1. subsurface interstitial H under the Ni/Si-terminated NiSi(010) surface, axes b < a < c, the most weakly bound atom of an adsorbed layer of 10.4 H atoms/nm² (6 per cell), with the others left on the surface, most stable site up to 2.15 Å deep: rev-vdW-DF2 max. host atom displacement (combined effect of all H in the cell) 0.17 angstrom, lattice distortion energy of the host per cell, induced by all H atoms together 0.41 eV